rhombohedral lanthanum calcium tin oxide La2CaSnO6 [R-3] by PET-OMAD-S (machine-learned potential) => K0 116 GPa